Computed values

W3Co (Pm-3n) by SCAN (remark: doubtful: it includes the strain energy of another functional's geometry) → ΔE_f 0.18 eV atom⁻¹
Cs2SrCdBi2 (P-4m2) by r²SCAN → ΔE_f -0.70 eV atom⁻¹
Gd3Na2InS6 (C2/m) by GGA-PBEsol → ΔE_f -1.71 eV atom⁻¹
AgCuZnPbSe4 (I-4) by r²SCAN → ΔE_f -0.38 eV atom⁻¹
SrAgLaIn (P4mm) by PET-MAD-S 1.6 (machine-learned potential) → ΔE_f -0.43 eV atom⁻¹
ZrTiVS6 (P3m1) by rVV10 → ΔE_f -1.33 eV atom⁻¹
NaLaRuH6 (F-43m) by RPA@r2SCAN → ΔE_f -0.50 eV atom⁻¹
MgLaCu2Zn2 (P-3m1) by r²SCAN → ΔE_f -0.23 eV atom⁻¹
WMoAl2 (Pmmm) by HSE (remark: doubtful: it includes the strain energy of another functional's geometry) → ΔE_f 0.02 eV atom⁻¹
Co2RhNi3Zn6 (Immm) by r²SCAN → ΔE_f -0.16 eV atom⁻¹
RuCuAl2 (Fm-3m) by GGA-PBEsol → ΔE_f -0.43 eV atom⁻¹
Sn2Pb2S3Se (Cm) by PET-OMat-S (machine-learned potential) → ΔE_f -0.49 eV atom⁻¹
ZrNbRuN3 (P6_322) by MACE-MPA-0 (machine-learned potential) → ΔE_f -0.70 eV atom⁻¹
Li2Lu2STe3 (C2) by HSE (remark: doubtful: it includes the strain energy of another functional's geometry) → ΔE_f -1.38 eV atom⁻¹
Ta3Si2 (P4/mbm) by r²SCAN → ΔE_f -0.60 eV atom⁻¹
Sc4AgAl3 (Pmmm) by PET-OMAD-S (machine-learned potential) → ΔE_f -0.42 eV atom⁻¹
half-Heusler ScAuSn by MS2 → ΔE_f -0.87 eV atom⁻¹
Ca4P2ClI (R-3m) by r2SCAN+D3(BJ)-ATM → ΔE_f -1.86 eV atom⁻¹
NaSnSb (R3m) by DFT-LDA → ΔE_f -0.23 eV atom⁻¹
TaNb2Au6 (R-3m) by DFT-LDA → ΔE_f -0.19 eV atom⁻¹
Ni6FeSb (Cmmm) by PET-OMat-S (machine-learned potential) → ΔE_f -0.07 eV atom⁻¹
Hg2PtCu3 (P-3m1) by PET-OMat-S (machine-learned potential) → ΔE_f 0.08 eV atom⁻¹
ZrVAl2 (P4/mmm) by MACE-MPA-0 (machine-learned potential) → ΔE_f -0.26 eV atom⁻¹
La2Ti2GeO9 (C2/m) by r2SCAN+D3(BJ)-ATM → ΔE_f -3.28 eV atom⁻¹
MgCd2HgS2Se2 (Pm) by HSE → ΔE_f -0.82 eV atom⁻¹
Sc3ZnIn3Si2 (P-62m) by r2SCAN+D3(BJ)-ATM+SOC → ΔE_f -0.45 eV atom⁻¹
Fr4ClBr3 (Pm-3m) by r²SCAN → ΔE_f -2.07 eV atom⁻¹
Cu3CdZn2Te6 (P3m1) by r²SCAN → ΔE_f -0.26 eV atom⁻¹
In4PTe3 (Pm-3m) by GGA-PBEsol → ΔE_f -0.15 eV atom⁻¹
KSeBiS (Cm) by SG4 → ΔE_f -0.66 eV atom⁻¹
Mo2CuB2 (Immm) by r²SCAN → ΔE_f -0.29 eV atom⁻¹
Ag3TiF7 (Cm) by r²SCAN → ΔE_f -2.31 eV atom⁻¹